crystal  space group  method  remark  mixing enthalpy with respect to I4/mmm SrMg2Bi2 and I4/mmm SrMg2Sb2 [meV per atom]
SrMg2BiSb  No. 63  WC  doubtful: it includes the strain energy of another functional's geometry  1.314